Relaxed structures from a DFT study of interstitial O near the interface of Al2O3 on Ge(001)

They can include metastable forms and reference structures, such as a clean host or a free molecule. Learned potentials proposed many of the starting structures, and made any amorphous part.

A periodic cell (Al52Ge96H4O91, charge -1, net moment 1 μB), relaxed in r2SCAN:
243
Lattice="11.3521 0 0 0 11.3521 0 0.9681 0.4424 29.8057" pbc="T T T"
Ge 4.442 4.169 0.478
Ge 2.156 1.867 0.557
O 9.351 8.012 0.646
Ge 7.54 1.397 0.657
Ge 7.594 7.559 0.705
Ge 10.641 4.873 0.82
Ge 1.147 6.541 0.863
Ge 10.109 9.581 1.008
Ge 3.477 0.072 1.861
Ge 6.027 2.865 1.943
Ge 0.365 2.99 1.967
Ge 3.136 5.677 1.978
Ge 8.818 5.804 2.135
Ge 5.902 8.746 2.102
Ge 8.821 11.313 2.134
Ge 0.472 8.48 2.239
Ge 10.311 1.48 3.379
Ge 7.385 4.33 3.414
Ge 4.5 7.19 3.393
Ge 1.894 10.12 3.374
Ge 4.629 1.506 3.47
Ge 1.804 4.273 3.509
Ge 10.24 7.178 3.604
Ge 7.396 9.997 3.597
Ge 0.381 0.096 4.832
Ge 8.845 2.901 4.815
Ge 5.986 5.789 4.82
Ge 6.021 0.132 4.94
Ge 3.212 2.901 4.923
Ge 0.357 5.727 4.903
Ge 3.168 8.644 4.868
Ge 8.844 8.607 4.988
Ge 1.771 1.491 6.309
Ge 7.461 1.528 6.325
Ge 10.265 4.314 6.266
Ge 4.595 4.382 6.291
Ge 1.742 7.203 6.29
Ge 7.397 7.169 6.316
Ge 4.607 10.024 6.3
Ge 10.286 10.068 6.303
Ge 8.871 0.114 7.738
Ge 0.323 2.923 7.701
Ge 6.017 2.962 7.705
Ge 8.852 5.744 7.686
Ge 3.17 5.793 7.703
Ge 0.316 8.614 7.707
Ge 6.006 8.618 7.723
Ge 3.184 11.422 7.716
Ge 4.595 1.521 9.123
Ge 10.274 1.536 9.148
Ge 1.737 4.366 9.115
Ge 7.446 4.355 9.119
Ge 4.573 7.213 9.118
Ge 10.239 7.186 9.129
Ge 1.739 10.029 9.105
Ge 7.427 10.041 9.137
Ge 3.123 2.908 10.529
Ge 6.024 5.801 10.482
Ge 3.132 8.617 10.514
Ge 0.356 11.465 10.517
Ge 8.837 2.941 10.552
Ge 11.678 5.786 10.556
Ge 8.821 8.611 10.555
Ge 6.035 11.488 10.563
Ge 4.589 4.373 11.828
Ge 4.532 10.06 11.886
Ge 10.258 10.088 11.894
Ge 1.713 1.501 12.018
Ge 7.461 1.544 12.027
Ge 10.276 4.327 11.963
Ge 7.374 7.191 11.973
Ge 1.722 7.252 11.98
Ge 5.953 3.023 13.318
Ge 3.199 5.761 13.255
Ge 8.852 5.762 13.335
Ge 5.89 8.653 13.31
Ge 11.644 8.746 13.361
Ge 3.162 11.413 13.404
Ge 8.977 11.494 13.418
Ge 11.575 2.846 13.461
Ge 1.819 4.302 14.634
Ge 7.373 10.081 14.601
Ge 4.665 1.478 14.738
Ge 10.208 7.292 14.696
Ge 7.459 4.324 14.776
Ge 4.481 7.202 14.755
Ge 1.646 10.149 14.918
Ge 10.136 1.619 15.143
Ge 11.781 5.865 15.831
Ge 6.474 0.487 15.979
Ge 6.265 6.058 15.983
Ge 8.567 8.569 16.029
Ge 3.112 2.782 16.096
Ge 2.776 8.359 16.144
Ge 7.941 2.477 16.349
Ge 0.568 0.44 16.557
O 7.464 7.242 16.675
O 1.499 7.058 16.825
H 11.059 5.165 16.996
O 1.768 1.908 17.083
O 6.355 3.145 17.352
O 9.089 9.507 17.38
H 5.989 11.511 17.378
O 3.567 9.152 17.45
O 3.566 3.56 17.635
O 5.763 5.856 17.709
O 8.695 2.343 18.034
O 11.688 11.013 18.079
O 6.454 9.161 18.188
Al 5.228 4.231 18.378
Al 6.571 7.356 18.539
Al 1.831 3.16 18.556
Al 0.982 6.776 18.584
Al 4.759 9.19 18.678
O 1.67 5.104 18.808
Al 7.027 2.424 18.947
O 11.398 3.076 18.954
Al 8.319 9.38 18.98
O 5.743 1.303 19.209
O 1.253 8.348 19.179
O 10.735 6.226 19.311
O 8.112 7.586 19.385
Al 11.673 9.797 19.379
Al 9.856 2.239 19.507
O 5.016 7.684 19.551
O 6.588 3.963 19.707
O 4.342 4.787 19.805
O 10.036 9.18 19.83
O 4.423 10.41 19.912
Al 11.188 4.596 20.012
O 7.672 10.68 20.021
O 2.468 3.019 20.209
Al 5.986 11.315 20.203
O 8.09 1.899 20.309
Al 2.693 4.937 20.332
Al 9.771 7.449 20.318
O 10.251 0.712 20.526
O 9.745 3.759 20.644
O 1.328 10.712 20.689
Al 5.6 4.436 21.114
O 2.938 6.583 21.095
Al 3.064 10.491 21.081
Al 8.546 0.335 21.307
O 1.038 4.975 21.276
Al 4.51 7.522 21.26
Al 8.375 3.144 21.563
Al 11.592 0.456 21.651
O 5.632 6.137 21.663
O 11.151 7.387 21.704
O 8.76 6.997 21.799
Al 2.679 2.406 21.86
Al 1.376 6.618 21.939
O 3.407 0.67 22.006
O 4.528 3.321 22.039
O 6.198 8.524 22.023
O 3.48 9.014 22.002
O 6.201 11.521 21.981
Al 7.049 6.996 22.235
O 0.924 1.921 22.305
O 7.226 4.227 22.297
O 8.79 1.701 22.532
O 8.475 10.359 22.613
Al 10.019 7.128 23.048
Al 6.721 9.888 23.014
Al 4.854 0.616 23.067
O 11.233 10.906 23.15
O 2.525 3.291 23.468
O 1.673 6.733 23.604
Al 4.245 3.496 23.784
Al 3.795 9.077 23.769
O 7.354 6.446 23.897
Al 9.708 10.265 23.939
O 5.072 10.389 23.872
Al 0.853 2.73 24.043
Al 7.068 4.607 24.061
O 9.98 8.487 24.149
Al 8.826 1.882 24.243
O 10.35 5.815 24.23
O 4.743 1.86 24.295
O 4.4 7.596 24.347
O 10.254 2.941 24.4
O 7.32 2.791 24.525
O 5.261 4.795 24.488
O 2.528 10.027 24.639
Al 0.982 10.924 24.581
O 7.086 9.114 24.681
Al 12.089 5.965 24.758
O 8.989 11.611 24.931
O 1.269 1.257 25.031
O 0.852 4.27 25.186
Al 7.568 7.489 25.307
Al 9.883 4.436 25.387
Al 4.852 6.349 25.426
O 8.104 4.732 25.641
O 11.159 10.076 25.606
Al 5.074 1.526 26.043
Al 10.635 8.286 25.971
Al 6.305 10.058 26.029
O 6.498 0.47 26.06
O 11.959 7.011 26.184
Al 7.238 3.265 26.291
O 8.954 7.672 26.337
O 6.306 6.869 26.425
Al 3.173 10.154 26.372
O 3.654 0.594 26.461
Al 8.334 11.716 26.647
Al 2.054 1.453 26.747
O 2.73 3.098 26.661
O 3.732 5.878 26.709
O 5.581 3.04 26.788
O 4.834 9.602 26.81
O 8.46 2.183 26.869
Al 0.878 3.864 26.965
O 10.411 4.085 27.033
O 2.714 8.506 26.982
O 7.798 10.008 27.042
O 1.618 10.988 27.214
Al 2.115 6.836 27.312
O 11.883 2.186 27.461
Al 11.176 10.578 27.492
O 9.909 0.423 27.553
Al 3.466 4.335 27.619
Al 10.09 2.3 27.739
O 10.517 8.957 27.682
O 1.764 5.091 27.884
Al 8.764 8.748 27.856
Al 6.446 6.785 28.246
Al 3.918 8.615 28.393
O 6.188 5.158 28.829
O 8.092 7.322 28.828
H 5.701 10.398 28.785
O 2.518 1.377 29.02
O 2.612 7.32 29.01
O 5.342 7.848 28.983
Al 2.12 11.038 28.973
H 11.067 5.051 29.236
O 3.371 9.981 29.339
O 11.773 10.718 29.319
O 9.629 2.641 29.417
O 3.973 3.725 29.381
O 8.387 9.683 29.474
O 7.298 0.874 29.562
Ge 6.81 10.528 29.789

A periodic cell (Al52Ge96H4O91), relaxed in r2SCAN:
243
Lattice="11.3521 0 0 0 11.3521 0 0.9681 0.4424 29.8057" pbc="T T T"
Ge 5.003 10.611 0.415
Ge 2.033 1.976 0.542
Ge 4.301 4.321 0.488
Ge 9.449 10.136 0.615
Ge 7.335 1.616 0.653
Ge 10.589 4.918 0.722
Ge 1.052 6.594 0.779
Ge 7.465 7.52 0.784
Ge 3.367 0.361 1.898
Ge 0.303 3.09 1.933
Ge 5.892 3.081 1.928
O 10.148 9.169 1.889
Ge 3.023 5.81 1.991
Ge 5.821 8.826 1.966
Ge 8.9 5.953 2.104
Ge 8.584 0.33 2.223
Ge 0.377 8.417 2.256
Ge 1.845 10.149 3.264
Ge 10.306 1.595 3.383
Ge 7.383 4.479 3.35
Ge 4.49 7.275 3.351
Ge 4.673 1.614 3.503
Ge 1.785 4.307 3.497
Ge 7.369 10.006 3.515
Ge 10.3 7.129 3.739
Ge 0.38 0.142 4.769
Ge 8.819 3.008 4.783
Ge 5.966 5.876 4.79
Ge 3.135 8.696 4.809
Ge 6.013 0.125 4.908
Ge 3.196 2.944 4.916
Ge 8.841 8.65 4.939
Ge 0.37 5.657 4.989
Ge 1.745 1.528 6.288
Ge 7.435 1.581 6.267
Ge 10.223 4.322 6.327
Ge 4.587 4.443 6.26
Ge 1.734 7.247 6.268
Ge 7.384 7.237 6.293
Ge 4.555 10.07 6.276
Ge 10.275 10.118 6.252
Ge 3.154 0.115 7.703
Ge 8.861 0.171 7.688
Ge 0.299 2.926 7.715
Ge 5.997 3.002 7.671
Ge 3.165 5.841 7.686
Ge 8.818 5.802 7.686
Ge 0.295 8.656 7.673
Ge 5.973 8.667 7.694
Ge 4.579 1.56 9.101
Ge 1.725 4.4 9.093
Ge 7.426 4.384 9.103
Ge 4.569 7.248 9.107
Ge 10.226 7.231 9.114
Ge 1.721 10.057 9.089
Ge 7.412 10.088 9.096
Ge 10.256 1.544 9.153
Ge 6.024 0.171 10.537
Ge 3.11 2.942 10.513
Ge 8.821 2.967 10.538
Ge 6.009 5.825 10.472
Ge 11.666 5.817 10.536
Ge 3.119 8.644 10.497
Ge 8.803 8.655 10.532
Ge 11.691 11.476 10.516
Ge 4.576 4.398 11.82
Ge 10.267 4.352 11.947
Ge 4.525 10.086 11.866
Ge 10.243 10.108 11.896
Ge 1.702 1.523 12.002
Ge 7.448 1.568 12.015
Ge 7.366 7.219 11.954
Ge 1.713 7.275 11.967
Ge 3.187 5.782 13.248
Ge 5.944 3.044 13.306
Ge 8.841 5.784 13.32
Ge 5.881 8.675 13.296
Ge 11.565 2.866 13.45
Ge 11.636 8.761 13.353
Ge 3.154 11.434 13.389
Ge 8.963 11.518 13.413
Ge 1.815 4.314 14.627
Ge 7.366 10.094 14.596
Ge 4.662 1.493 14.723
Ge 4.48 7.217 14.745
Ge 10.205 7.304 14.685
Ge 7.458 4.332 14.766
Ge 1.648 10.159 14.909
Ge 10.132 1.634 15.143
Ge 11.775 5.876 15.823
Ge 6.463 0.496 15.975
Ge 6.264 6.065 15.974
Ge 8.566 8.578 16.02
Ge 3.114 2.792 16.09
Ge 2.778 8.365 16.143
Ge 7.934 2.484 16.36
Ge 0.57 0.443 16.553
O 7.47 7.243 16.664
O 1.5 7.06 16.817
H 11.054 5.181 16.991
O 1.772 1.912 17.074
O 6.371 3.141 17.359
O 9.101 9.507 17.371
H 5.963 11.528 17.372
O 3.577 9.137 17.457
O 3.58 3.555 17.632
O 5.772 5.854 17.702
O 8.7 2.331 18.044
O 11.707 11.002 18.07
O 6.472 9.157 18.181
Al 5.243 4.229 18.378
Al 6.593 7.35 18.529
Al 1.838 3.148 18.554
Al 0.99 6.761 18.577
Al 4.779 9.18 18.675
O 1.681 5.089 18.797
Al 7.041 2.415 18.962
O 11.405 3.06 18.961
Al 8.339 9.373 18.974
O 5.764 1.286 19.21
O 1.265 8.329 19.181
O 10.746 6.209 19.314
O 8.132 7.577 19.376
Al 11.69 9.782 19.369
Al 9.862 2.222 19.516
O 5.05 7.678 19.558
O 6.603 3.958 19.712
O 4.358 4.774 19.811
O 10.054 9.167 19.824
O 4.447 10.397 19.914
Al 11.194 4.58 20.016
O 7.692 10.659 20.031
O 2.484 3.007 20.208
Al 6.009 11.299 20.206
O 8.098 1.887 20.331
Al 2.703 4.924 20.32
Al 9.779 7.436 20.311
O 10.255 0.695 20.53
O 9.761 3.738 20.664
O 1.348 10.7 20.68
Al 5.614 4.423 21.118
O 2.95 6.574 21.07
Al 3.085 10.476 21.074
O 1.053 4.963 21.27
Al 4.52 7.499 21.251
Al 8.542 11.664 21.327
Al 11.607 0.443 21.633
Al 8.4 3.118 21.59
O 5.642 6.121 21.682
O 11.161 7.378 21.704
O 8.766 6.973 21.799
Al 2.709 2.39 21.857
Al 1.39 6.612 21.913
O 3.433 0.653 22.005
O 4.554 3.297 22.046
O 3.498 8.992 21.991
O 6.245 11.519 21.983
O 6.226 8.509 22.081
O 0.95 1.897 22.308
O 7.25 4.206 22.321
Al 7.062 6.976 22.26
O 8.811 1.667 22.556
O 8.487 10.337 22.652
Al 10.028 7.1 23.037
Al 4.889 0.601 23.055
Al 6.742 9.869 23.079
O 11.253 10.889 23.135
O 2.558 3.254 23.482
O 1.712 6.698 23.576
Al 3.832 9.065 23.749
Al 4.28 3.462 23.793
O 7.378 6.432 23.929
Al 9.741 10.245 23.948
O 5.093 10.375 23.858
Al 0.879 2.696 24.034
Al 7.096 4.58 24.08
O 10.372 5.783 24.213
O 9.994 8.455 24.155
O 4.803 1.831 24.304
Al 8.853 1.829 24.269
O 10.278 2.894 24.414
O 4.421 7.596 24.371
O 5.289 4.769 24.509
Al 1.028 10.914 24.537
O 7.357 2.752 24.551
O 2.567 10.021 24.625
Al 12.121 5.918 24.711
O 7.116 9.111 24.793
O 1.296 1.234 25.039
O 9.02 11.562 24.984
O 0.858 4.234 25.175
Al 7.614 7.463 25.346
Al 9.917 4.402 25.376
Al 4.88 6.335 25.421
O 11.205 10.064 25.568
O 8.138 4.704 25.655
Al 10.695 8.242 25.92
Al 5.148 1.475 26.046
O 12.004 6.977 26.124
O 6.554 11.737 26.145
Al 6.384 9.979 26.213
Al 7.288 3.229 26.306
O 9.017 7.629 26.377
Al 3.214 10.153 26.354
O 3.696 0.587 26.456
O 6.319 6.877 26.451
Al 2.091 1.438 26.746
O 2.733 3.094 26.677
O 3.74 5.876 26.696
Al 8.369 11.662 26.715
O 5.645 2.978 26.811
O 8.496 2.131 26.894
O 4.851 9.603 26.92
Al 0.885 3.838 26.954
O 10.424 4.055 27.036
O 2.725 8.518 26.961
O 1.673 10.975 27.223
Al 2.13 6.839 27.254
O 7.871 9.951 27.262
Al 11.25 10.547 27.404
O 11.899 2.159 27.477
Al 3.43 4.36 27.617
O 10.679 8.887 27.629
O 9.951 11.712 27.609
Al 10.108 2.278 27.756
O 1.742 5.098 27.857
Al 8.935 8.67 27.907
Al 6.39 6.831 28.263
Al 3.89 8.629 28.41
O 6.152 5.208 28.865
O 8.015 7.411 28.88
H 5.555 10.56 28.861
O 2.547 1.361 29.034
O 2.606 7.298 28.957
O 5.284 7.85 29.046
Al 2.103 11.032 29.002
H 10.964 5.042 29.17
O 11.746 10.723 29.282
O 9.563 2.631 29.413
O 3.911 3.79 29.374
O 3.293 9.929 29.434
O 7.297 0.803 29.672
O 9.258 9.366 29.71

A periodic cell (Al52Ge96H4O91, charge -2), relaxed in r2SCAN:
243
Lattice="11.3521 0 0 0 11.3521 0 0.9681 0.4424 29.8057" pbc="T T T"
Ge 4.468 4.285 0.418
Ge 2.205 2.002 0.481
Ge 5.053 10.602 0.47
Ge 7.496 1.435 0.702
Ge 7.212 7.691 0.673
Ge 1.061 6.523 0.827
Ge 10.716 4.735 0.852
Ge 9.855 9.714 0.854
O 8.028 6.208 1.006
Ge 3.34 0.302 1.86
Ge 0.453 2.913 1.947
Ge 5.991 2.948 1.916
Ge 3.12 5.753 1.915
Ge 0.207 8.452 2.08
Ge 5.793 8.905 2.135
Ge 8.816 0.085 2.202
Ge 9.032 5.568 2.345
Ge 1.777 10.075 3.238
Ge 10.353 1.529 3.434
Ge 4.493 7.21 3.379
Ge 4.649 1.575 3.48
Ge 1.831 4.302 3.47
Ge 7.364 4.27 3.506
Ge 7.404 10.04 3.605
Ge 10.22 7.216 3.681
Ge 0.39 0.075 4.804
Ge 5.966 5.798 4.819
Ge 3.074 8.613 4.789
Ge 5.986 0.131 4.943
Ge 3.2 2.926 4.92
Ge 8.819 2.86 4.876
Ge 0.364 5.723 4.906
Ge 8.798 8.632 5.024
Ge 1.753 1.497 6.301
Ge 10.234 4.328 6.275
Ge 4.587 4.392 6.298
Ge 1.735 7.202 6.304
Ge 7.356 7.176 6.335
Ge 4.518 10.017 6.252
Ge 10.286 10.082 6.307
Ge 7.43 1.506 6.362
Ge 0.295 2.922 7.696
Ge 5.982 2.954 7.709
Ge 3.142 5.772 7.701
Ge 8.822 5.754 7.7
Ge 0.288 8.6 7.699
Ge 5.935 8.629 7.703
Ge 3.153 11.428 7.716
Ge 8.845 11.445 7.747
Ge 4.569 1.521 9.135
Ge 10.243 1.531 9.149
Ge 1.713 4.36 9.123
Ge 7.41 4.352 9.124
Ge 4.533 7.205 9.116
Ge 10.218 7.191 9.141
Ge 1.701 10.028 9.103
Ge 7.385 10.03 9.135
Ge 3.073 2.882 10.525
Ge 5.983 5.795 10.483
Ge 3.092 8.61 10.512
Ge 11.67 11.459 10.525
Ge 8.803 2.934 10.555
Ge 11.643 5.771 10.556
Ge 8.771 8.593 10.551
Ge 5.999 11.476 10.562
Ge 4.542 4.357 11.823
Ge 4.496 10.052 11.89
Ge 10.208 10.08 11.898
Ge 1.676 1.497 12.036
Ge 7.423 1.534 12.031
Ge 10.241 4.321 11.973
Ge 1.684 7.242 11.986
Ge 7.336 7.184 11.978
Ge 5.914 3.017 13.318
Ge 3.154 5.742 13.263
Ge 8.797 5.739 13.329
Ge 5.837 8.627 13.305
Ge 11.602 8.735 13.369
Ge 3.113 11.392 13.4
Ge 8.923 11.476 13.433
Ge 11.518 2.826 13.471
Ge 1.764 4.287 14.643
Ge 7.307 10.061 14.609
Ge 4.62 1.466 14.726
Ge 10.159 7.268 14.685
Ge 7.436 4.293 14.794
Ge 4.443 7.184 14.765
Ge 1.628 10.129 14.934
Ge 10.1 1.599 15.165
Ge 11.706 5.832 15.837
Ge 6.403 0.464 15.991
Ge 6.225 6.029 15.982
Ge 8.525 8.549 16.017
Ge 3.067 2.764 16.092
Ge 2.732 8.321 16.156
Ge 7.926 2.421 16.351
Ge 11.885 0.408 16.562
O 7.425 7.219 16.686
O 1.414 7.032 16.838
H 10.988 5.135 17.005
O 1.736 1.882 17.099
O 6.331 3.138 17.375
O 9.073 9.473 17.373
H 5.852 11.448 17.355
O 3.528 9.092 17.483
O 3.531 3.543 17.639
O 5.725 5.844 17.715
O 8.673 2.326 18.054
O 11.669 10.989 18.095
O 6.445 9.154 18.187
Al 5.204 4.216 18.375
Al 6.565 7.341 18.518
Al 1.812 3.135 18.553
Al 0.94 6.758 18.581
Al 4.751 9.176 18.673
O 1.633 5.086 18.819
Al 7.01 2.431 18.958
O 11.382 3.053 18.973
Al 8.303 9.371 18.97
O 5.723 1.32 19.241
O 1.228 8.314 19.217
O 10.704 6.208 19.324
O 8.096 7.576 19.387
Al 11.659 9.774 19.383
Al 9.831 2.228 19.514
O 5.028 7.683 19.567
O 6.591 3.975 19.727
O 4.331 4.778 19.812
O 10.019 9.17 19.833
O 4.426 10.407 19.904
Al 11.178 4.581 20.014
O 7.671 10.672 20.022
O 2.459 3.014 20.213
Al 5.989 11.312 20.196
O 8.068 1.898 20.329
Al 2.675 4.928 20.323
Al 9.745 7.44 20.31
O 10.228 0.712 20.542
O 9.733 3.753 20.656
O 1.326 10.714 20.684
Al 5.592 4.448 21.116
O 2.927 6.578 21.076
Al 3.065 10.498 21.063
Al 8.509 0.338 21.327
O 1.024 4.973 21.284
Al 4.489 7.512 21.254
Al 11.591 0.467 21.633
Al 8.358 3.149 21.569
O 5.619 6.145 21.686
O 11.137 7.396 21.701
O 8.746 6.991 21.803
Al 2.693 2.408 21.859
Al 1.363 6.628 21.907
O 3.421 0.673 21.997
O 4.537 3.319 22.043
O 3.476 9.015 21.981
O 6.241 11.544 21.973
O 6.221 8.541 22.08
O 0.937 1.92 22.309
O 7.23 4.243 22.325
Al 7.042 7.004 22.255
O 8.776 1.708 22.548
O 8.478 10.369 22.654
Al 4.883 0.632 23.04
Al 10.008 7.136 23.037
Al 6.734 9.897 23.083
O 11.25 10.924 23.138
O 2.545 3.285 23.474
O 1.69 6.737 23.569
Al 3.814 9.108 23.737
Al 4.265 3.494 23.789
O 5.08 10.408 23.84
O 7.367 6.475 23.926
Al 0.869 2.73 24.038
Al 9.738 10.292 23.952
Al 7.084 4.622 24.083
O 9.985 8.498 24.147
O 10.354 5.822 24.213
O 4.804 1.866 24.283
Al 8.839 1.884 24.254
O 4.399 7.622 24.316
O 10.268 2.938 24.403
O 5.271 4.81 24.491
Al 1.025 10.96 24.548
O 7.354 2.809 24.565
O 2.563 10.059 24.626
Al 12.101 5.96 24.707
O 7.11 9.158 24.8
O 1.294 1.278 25.044
O 9.01 11.622 24.962
O 0.844 4.277 25.164
Al 7.607 7.506 25.346
Al 9.909 4.44 25.378
Al 4.851 6.381 25.388
O 11.196 10.109 25.561
O 8.133 4.764 25.657
Al 10.695 8.303 25.913
Al 5.151 1.525 26.028
O 6.557 0.446 26.126
O 11.983 7.021 26.116
Al 6.399 10.042 26.228
Al 7.285 3.295 26.328
O 3.707 0.624 26.429
O 6.284 6.919 26.405
O 9.017 7.692 26.373
Al 3.234 10.189 26.36
O 2.746 3.147 26.616
O 3.721 5.931 26.669
Al 8.384 11.742 26.699
Al 2.117 1.49 26.768
O 5.631 3.035 26.785
O 8.486 2.199 26.92
Al 0.887 3.881 26.945
O 2.726 8.545 26.94
O 4.87 9.635 26.918
O 10.426 4.09 27.03
O 7.913 10.054 27.24
O 1.682 11.021 27.22
Al 2.087 6.875 27.261
Al 11.258 10.614 27.429
O 9.983 0.442 27.532
O 11.926 2.214 27.483
Al 3.443 4.402 27.573
O 10.692 8.951 27.622
Al 10.128 2.313 27.766
O 1.748 5.131 27.842
Al 8.951 8.762 27.885
Al 6.3 6.871 28.205
Al 3.774 8.633 28.447
O 6.341 5.238 28.823
O 7.774 7.737 28.762
O 2.627 1.434 28.941
O 2.384 7.415 28.967
O 5.072 7.693 29.035
H 5.667 10.374 28.972
Al 2.118 11.121 29.003
O 4.021 3.869 29.257
H 10.971 4.983 29.335
O 11.754 10.829 29.295
O 9.62 2.598 29.435
O 3.284 9.989 29.426
O 7.366 0.732 29.662
O 9.426 9.295 29.801
